First-principles data

Crystal & Space group & Functional & Lightness (L*) & a* & b* coordinate in CIELAB colour space & CIELAB chroma \\
\hline
rhombohedral Sc4IrPd2Zn & R-3m & DFT (r2SCAN) & 72 & 0.00 & 12 & 12 \\
ScPtIn2 & Cmcm & DFT (r2SCAN) & 77 & 1 & 0.00 & 1 \\
hexagonal CaLa2Ag6 & P6/mmm & DFT (r2SCAN) & 83 & -1 & 12 & 12 \\
tetragonal LaNi2Cu9 & I41/amd & DFT (r2SCAN) & 82 & 2 & 2 & 3 \\